Simulation summary

Within r2SCAN-L, Ca3PClIBr (Pmmm) (remark: doubtful: the cell and its end members may not have kept one structure) is found to have a ΔH$_{mix}$ relative to Ca$_{3}$PClBr$_{2}$ (P4/mmm) and Ca$_{3}$PClI$_{2}$ (P4/mmm) of 3.950 meV atom⁻¹.